Simulation summary

When the gas-phase oxidative addition Ru(dmbd)(CO)2 + H2 → RuH2(dmbd)(CO)2 (dmbd: 2,3-dimethylbutadiene) is calculated with r²SCAN-D4//ωB97X-D3(BJ) (remark: the same calculation in ωB97M-V missed its lab check on transition metals' reaction enthalpies; a species has a lower, rearranged form; the path may end in a higher isomer of the product), the reaction enthalpy at 298 K is -51.2 kJ/mol.